Simulation summary

Task: estimate the r2SCAN ΔSCF result for an In atom (with a share of the trapped electrons; neighbours O at 2.11, 2.18, 2.49 and 2.52 Å; nearest metal Ga at 2.72 Å; 3.25 Å from the defect) at interstitial H (charge -1; as a hydroxyl; nearest metals Ga at 2.6 Å, Zn at 2.6 Å, Zn at 2.7 Å, In at 3.0 Å and Ga at 3.2 Å) in amorphous InGaZnO4 (a-InGaZnO4) (remark: not checked against measurements; a learned potential made the glass; it may ionize in a larger cell; metals trap two of the electrons, and in HSE06 such forms are almost never as stable as charge +1; includes a lasting rearrangement of the glass; without the cell's charged background, about 0.2 eV higher per unit of positive charge).
Answer: XPS chemical shift ΔEb of the In 3d level relative to its mean in the defect-free film -0.75 eV